{"compound": "MeOH adsorbed on bare IrO2(110)", "system": "coverage 0.83 per nm², intact", "method": "r²SCAN+rVV10", "remark": "the thin slab distorts", "shortest bond from adsorbate O to surface Ir [Å]": 2.08, "shortest hydrogen bond (O-H···O, from the adsorbate's H to the acceptor) [Å]": 1.57, "largest change in O-H bond length on adsorption [Å]": 0.075, "largest change in C-O bond length on adsorption [Å]": 0.019, "largest change in C-H bond length on adsorption [Å]": -0.007}
{"compound": "atomic O adsorbed on Ir(111) precovered with 7.8 Cl per nm²", "system": "1.03 nm² cell", "method": "rev-vdW-DF2", "remark": "the layer rearranges into a higher form than its reference, and a lower one may exist; the search may have missed a lower arrangement of the layer", "shortest bond from adsorbate O to surface Ir [Å]": 2.02}